DFT results

DFT-PBEsol predicts that the (010) surface of orthorhombic In1 Se1 (Pnnm, No. 58) (16.6 Å film) has a mean distance to the nearest neighbour of 2.690 Å, a distance between the film's outermost nuclei of 13.85 Å and a shortest distance between two atoms of 2.651 Å.